Computed values

GGA-PBEsol gives La6Ga24Sb29 (P-3m1) a mass density of 5.78 g/cm³, a ΔE vs. competing phases of 39 meV atom⁻¹ and a density of states at the Fermi level of 0.12 per eV per atom.